Calculated properties

CeSi2 [I41/amd], (110) surface, 10.0 Å film by GGA-PBEsol → surface energy 1.17 J/m2
Nb2CSTe [P3m1], sheet, 2 layers by SevenNet-l3i5+D3(BJ) (machine-learned potential) → cleavage energy 0.66 J/m2
orthorhombic Mg₃Y₂Cu₂ [#65] by r²SCAN → formation energy -0.17 eV/atom
La2NiAgZn [P21/m], (010) surface, 6.7 Å film by HSE → work function 3.07 eV
tetragonal Ti₄VN₄(001) surface [#87], 4.2 Å thick by SevenNet-l3i5 (machine-learned potential) → surface energy 1.56 J/m2
monoclinic Sr₂PdTeO₆ [#12] by r2SCAN+D3(BJ) → mean electronic relative permittivity 4.490, long-wavelength refractive index (mean over directions) 2.119
moncheite (PtTe₂), iron substituting for platinum, sublattice concentration 1/9 by GGA-PBEsol → density of states within about 0.4 eV of the Fermi level 0.390 states/eV per atom
monoclinic ordered Sn₀.₄Ge₀.₆S₀.₄Se₀.₆ [#8] by GGA-PBEsol → calculated gap between filled and empty levels 0.176 eV
monoclinic Co₁₁Pd₃Ni₂ [#6], neutral cobalt monovacancy (site 11 of 11), 32-atom host supercell by r²SCAN → mean outward shift of the defect site's first shell of neighbours -0.025 Å, largest shift of a host atom 0.046 Å
monoclinic Ca₃Cu₇Zn₂ [#12] by HISS → density of states within about 0.4 eV of the Fermi level 0.364 states/eV per atom
YbTl₃, (111) slab, approximately 8 Å thick, with Pb on the outermost Tl sites by r²SCAN (remark: doubtful) → work function 3.80 eV
K8BC7 [C222], close pair by HSE12 (remark: doubtful: it includes the strain energy of another functional's geometry) → interaction energy of the pair (negative for attraction) -1.132 eV
orthorhombic TiNbW₄N₆ [#25], carbon substituting for nitrogen (site 1 of 4), sublattice concentration 1/12 by GGA-PBEsol → substitution energy 0.57 eV
monoclinic Na₅GaGe₂ [#11], neutral sodium monovacancy (13-fold site), 32-atom simulation cell, with respect to the elemental phases by r²SCAN → formation energy 1.07 eV
Ta3Al2C [P4132], Ge substituting for C, 1 in 4 by mBEEF → substitution energy 3.03 eV
hexagonal WCo(10-10) surface [#194], 12.4 Å thick by r²SCAN → surface energy 3.36 J/m2
tetragonal Y₂IrPt₃Al₄ [#115] by BEEF-vdW → density of states within about 0.4 eV of the Fermi level 0.553 states/eV per atom
tetragonal Cd₂HgSTe₂ [#119], neutral cadmium antisite on the tellurium site, 30-atom host supercell by HISS → calculated widest gap near the Fermi level 0.715 eV, calculated gap between filled and empty levels 0.713 eV
trigonal Ca₂NiC₂ [#164], neutral carbon monovacancy, 30-atom simulation cell, with respect to the elemental phases by rev-vdW-DF2 (remark: doubtful: it includes the strain energy of another functional's geometry) → formation energy 1.58 eV
monoclinic Li₄Ca₃Si₂N₆ [#12], neutral nitrogen monovacancy (4-fold site), 30-atom host supercell by r²SCAN → net spin moment of the cell 1 μB, largest spin moment on one atom 0.083 μB
Na2NiPbO4 [P2/m], F substituting for O (next to 3 Na, 2 Ni and 1 Pb), 25% F by r²SCAN → calculated widest gap near the Fermi level 1.009 eV, calculated gap between filled and empty levels 0.022 eV
tetragonal Ba₂CuZnO₄ [#123] by EV93 → density of states within about 0.4 eV of the Fermi level 0.099 states/eV per atom
trigonal BaAlAs₂O₈ [#164] by r²SCAN → volume 14.8 Å³/atom
monoclinic In₂Al₅P₄Sb₃ [#8] by mBEEF (remark: doubtful: it includes the strain energy of another functional's geometry) → formation energy -0.41 eV/atom